## tetragonal gallium ruthenium oxide GaRuO4 (I4_1md)
r²SCAN+rVV10 results
largest altermagnetic splitting: 0.69 eV
mean altermagnetic splitting: 0.150 eV
lead of the best altermagnetic order over the best other: 23.8 meV per magnetic atom

## CuPd2F6 (P42/mnm)
r2SCAN results
largest altermagnetic splitting: 0.25 eV
mean altermagnetic splitting: 0.086 eV
lead of the best altermagnetic order over the best other: 0.8 meV per magnetic atom

## Mn2SiO4 (Fddd)
r²SCAN+U results
largest altermagnetic splitting: 0.58 eV
mean altermagnetic splitting: 0.150 eV
lead of the best altermagnetic order over the best other: 8.3 meV per magnetic atom

## orthorhombic CuSiO3 (copper metasilicate) (Pnma)
r2SCAN results
largest altermagnetic splitting: 0.11 eV
mean altermagnetic splitting: 0.015 eV
lead of the best altermagnetic order over the best other: 2.4 meV per magnetic atom

## tetragonal Cr2HF7 (I4_1md)
r²SCAN+U results
largest altermagnetic splitting: 0.28 eV
mean altermagnetic splitting: 0.041 eV
lead of the best altermagnetic order over the best other: 2.3 meV per magnetic atom

## monoclinic rubidium copper fluoride RbCu2F5 (C2/c)
r2SCAN results
largest altermagnetic splitting: 0.23 eV
mean altermagnetic splitting: 0.048 eV
lead of the best altermagnetic order over the best other: 4.9 meV per magnetic atom

## tetragonal FeBrF2 (P4_2/mnm)
r²SCAN+U results
largest altermagnetic splitting: 0.59 eV
mean altermagnetic splitting: 0.088 eV
lead of the best altermagnetic order over the best other: 2.9 meV per magnetic atom

## orthorhombic MnI2 (manganese iodide) (Pbcn)
r²SCAN+U+rVV10 results
largest altermagnetic splitting: 0.28 eV
mean altermagnetic splitting: 0.043 eV
lead of the best altermagnetic order over the best other: 6.3 meV per magnetic atom